Compound, Space group, Method, Lowest Γ-point phonon frequency excluding acoustic modes (imaginary reported as negative) [cm⁻¹]
Ga1 In1 S3, R3c, DFT (PBE), 54.20